Computed values

| Compound | System | Theory | Remark | ³¹P HFC A$_{xx}$ (principal value of smallest magnitude) [MHz] | Median-magnitude eigenvalue of A(³¹P) [MHz] | Largest-magnitude principal value of the ³¹P hyperfine tensor [MHz] |
|---|---|---|---|---|---|---|
| GaP (gallium phosphide) | S–S complex (S$_{\mathrm{P}}$–S$_{\mathrm{P}}$), charge +1, spin 1/2, about C2v symmetry, nucleus: P with 4 Ga at 2.32 to 2.36 Å, 6.0 Å from the atom with the most spin, mean of 2 alike | HSE06 | this charge is never the stable one; the isotropic part lacks core polarization | 54.9 | 57.1 | 64.9 |
| GaN (gallium nitride) | Mg–P complex (Mg$_{\mathrm{Ga}}$–P$_{\mathrm{N}}$), charge 0, spin 1/2, about C3v symmetry, nucleus: P with 3 Ga at 2.23 Å and 1 Mg at 2.49 Å, part of the defect and with the most spin | HSE06 | the isotropic part lacks core polarization | -59.8 | -59.8 | 588 |
| zircon-type HfO$_{4}$Si | P–P complex (P$_{\mathrm{Si}}$–P$_{\mathrm{Si}}$), charge +1, spin 1/2, about C1 symmetry, nucleus: P with 4 O at 1.60 to 1.68 Å, part of the defect and with the most spin | HSE06 | this charge is never the stable one; the isotropic part lacks core polarization | 2819 | 2860 | 3230 |